With r²SCAN+rVV10, we obtain for a shorted capacitor of polar (Pca21) Hf0.5Zr0.5O2 (111) between Ir(111) electrodes (10 cation planes thick, ordered alloy, fcc Ir strained to fit the film, abrupt single-domain model, polarization counted from cubic fluorite) (remark: not checked against measurements) a polarization along the film normal for the mid-film structure at zero electric field, with respect to cubic fluorite of 33.0 μC cm⁻², an electric flux density D at mid-thickness of the film of 33.3 μC cm⁻², a through-thickness strain in the middle of the film relative to bulk strained to the same in-plane lattice of 0.0 % and a mean bulk cation–anion polar displacement along the out-of-plane direction of 0.17 Å.

Calculations on the reaction SiH3CH3(g) → SiH2CH3* + H* (dissociative adsorption; SiH2CH3 goes to the C atom and H to the Si atom) at two bonded surface atoms (bare Si and bare C) on 4H-SiC(11-20) (rest of the surface covered with H) (1.07 nm² cell) with r²SCAN+rVV10 yield a μz(TS) − μz(initial surface) per cell with z pointing out of the surface of 0.32 e Å and a Δμz (outward), adsorbed-product state minus pre-step surface of 0.06 e Å.

Calculations on an O atom (bonded to 1 In, 1 Ga and 1 Zn; 3.84 Å from the defect) at an O vacancy holding one H (charge -1; as H on metal; the missing O was bonded to 2 In, 1 Ga and 1 Zn; nearest metals In at 1.7 Å, Ga at 2.0 Å, In at 2.4 Å, Zn at 2.7 Å and Zn at 3.4 Å) in low-density a-InGaZnO4 (ρ = 4.75 g/cm³) with r²SCAN (remark: such values missed their lab check; a learned potential made the glass; it may ionize in a larger cell; metals trap two of the electrons, and in HSE06 such forms are almost never as stable as charge +1) yield a ¹⁷O quadrupole coupling constant (C_Q) of 4.77 MHz and a quadrupolar asymmetry of 0.32.

Calculations on a bilayer of GaSe-type Ga2SSe (Se-Ga-Ga-S from the bottom) on GaSe sliding from AbbA BaaB to AbbA CbbC stacking (sites lettered from the bottom, anions in capitals, strained to a common lattice) with LDA (remark: not checked against measurements) yield a peak interlayer shear stress (out of AbbA BaaB stacking) of 280 MPa.

Calculations on the reaction Ni(CO)* → Ni* + CO* on Al-terminated NiAl(100) with harmonic transition-state theory on RPBE//rev-vdW-DF2 (remark: the barrier may be too low, as DFT didn't follow the whole path) yield a log10(kf/s⁻¹) at 200 °C of 1.2, a log10(kf/s⁻¹) at 300 °C of 3.2, a log10(kf/s⁻¹) at 400 °C of 4.6 and a common logarithm of the rate constant of the back reaction in s⁻¹ per site, at 300 °C and unit coverages of 9.3.

Calculations on Ga_Al at the 60° 1/2⟨110⟩ dislocation in Al (space group Fm-3m, cubic) (Burgers vector 1/2⟨110⟩, line along ⟨110⟩, glide plane (111), one defect per 8.5 Å of line) with PBEsol yield a shortest interatomic distance to Ga in the bulk crystal of 2.85 Å and a q_Löwdin(Ga), bulk of -0.24 e.

With ωB97X-D3(BJ), we obtain for the transition state of the gas-phase protolysis RuCl2(CO)3 + HCOOH → Ru(HCOO)Cl(CO)3 + HCl (singlet path) a r(Ru–Cl) for the bond being broken of 2.50 Å, a Mayer bond order for the Ru-Cl bond being cleaved of 0.53, a r(H–O) for the bond being broken of 1.44 Å, a Mayer bond order for the H-O bond being cleaved of 0.19, a Ru···O separation in the nascent bond of 2.09 Å and a MBO of the forming Ru–O bond of 0.45.

Calculations on the gas-phase ligand-exchange reaction WH2Br3 + SiH4 → WH3Br2 + SiH3Br with transition-state theory with Eckart tunneling on ωB97M-V//ωB97X-D3(BJ) (remark: not checked against measurements; strong spin-orbit coupling is left out) yield a log10 P_rxn (per collision, T = 100 °C, high-pressure limit) of -13.7, a log10 P_rxn (per collision, T = 200 °C, high-pressure limit) of -11.8, a log10 P_rxn (per collision, T = 300 °C, high-pressure limit) of -10.6 and a log10 P_rxn (per collision, T = 400 °C, high-pressure limit) of -9.7.

Calculations on a Hf atom (bonded to 8 O at 2.08 to 2.46 Å; 2.1 Å into the amorphous HfO2 from the SiO2/HfO2 interface nearest the channel's upper face) in a stack of HfO2/SiO2 gate stack on Si0.75Ge0.25(001) biaxially strained to Si with HSE06 ΔSCF (remark: atoms' shifts narrowly missed their lab check; one small model of the interface; the alloy is an ordered stand-in; a final state kept from drawing electrons into an empty level; the frozen core made Hf's shifts 21% too large in test molecules) yield a Hf 4f XPS peak shift towards higher binding energy from the average position inside the amorphous HfO2 of 0.35 eV.

With r²SCAN, we obtain for an O atom (bonded to 2 In and 2 Zn; 3.06 Å from the defect) at an O vacancy (charge +2; the missing O was bonded to 2 In and 1 Zn; nearest metals Zn at 2.2 Å, In at 2.6 Å, In at 2.6 Å, Zn at 2.9 Å and In at 3.1 Å) in amorphous mixed oxide of indium, gallium and zinc in the atomic proportions 3:1:2 (remark: such values missed their lab check; a learned potential made the glass) a ¹⁷O quadrupole coupling constant (C_Q) of -2.05 MHz and a quadrupolar asymmetry of 0.74.

With HSE06-D3(BJ) on r²SCAN+rVV10 geometries, we obtain for S/h-BN (one atom on a free-standing monolayer with a single B vacancy) (remark: barely checked against measurements) a binding energy Eb at the lowest-energy site (with respect to the isolated atom, positive for binding) of 6.80 eV and an energy relative to an adatom on the pristine sheet, at its deepest site of -6.02 eV.

Calculations on FE PbTiO3 (tetragonal, P4mm, (001) orientation) contacted on both sides by VN(001) electrodes shorted together (16 cation planes thick, ending in TiO2 below and PbO above, rock-salt VN strained to fit the film, abrupt single-domain model, polarized away from the top interface, planes counted from the interface that the polarization points away from) with r²SCAN+rVV10 (remark: not checked against measurements; the electrode is strained by up to 5.3%) yield an average atoms-in-molecules (AIM) charge per cation in cation layer 7 of 1.42 e, an average atoms-in-molecules (AIM) charge per cation in cation layer 8 of 2.28 e, an average atoms-in-molecules (AIM) charge per cation in cation layer 9 of 1.42 e, an average atoms-in-molecules (AIM) charge per cation in cation layer 10 of 2.28 e, an average atoms-in-molecules (AIM) charge per cation in cation layer 11 of 1.43 e and an average atoms-in-molecules (AIM) charge per cation in cation layer 12 of 2.27 e.